Calculated properties

## pristine Ir(111), surface Ir atom (bonded to 9 Ir, and to N and Ta of the adsorbate; 0.2 Å above the adsorbate-free surface's top heavy atom) beside intact adsorbed Ta(NMe2)5, coverage 0.98 per nm²
r2SCAN ΔSCF on r2SCAN+rVV10 geometries results
remark: its lab check passed, but had no case like this; partly dissociated, with a bond stretched by over 18%
core-level Ir 4f7/2 binding energy (from the Fermi level, calibrated to one measured line): 60.67 eV
core-level Ir 4f7/2 binding-energy shift (relative to the substrate's own line): -0.13 eV
initial-state part of the Ir 4f7/2 shift (relative to the substrate's own line): -0.29 eV
final-state (screening) part of the Ir 4f7/2 shift (relative to the substrate's own line): 0.16 eV